Simulation summary

1. Ba-Pd-Ag compound BaPdAg2 [R-3m]: PET-MAD-S 1.6 (machine-learned potential) shear modulus (Hill average) 18.58 GPa, Young's modulus (Hill average) 49.60 GPa, elastic constant C11 115.5 GPa, elastic constant C12 50.93 GPa, elastic constant C13 15.21 GPa, elastic constant C33 77.55 GPa
2. CsMg4SbBi2 [P4/mmm]: SevenNet-l3i5 (machine-learned potential) shear modulus (Hill average) 6.35 GPa, Young's modulus (Hill average) 16.76 GPa, elastic constant C11 25.92 GPa, elastic constant C12 9.34 GPa, elastic constant C13 10.87 GPa, elastic constant C33 24.91 GPa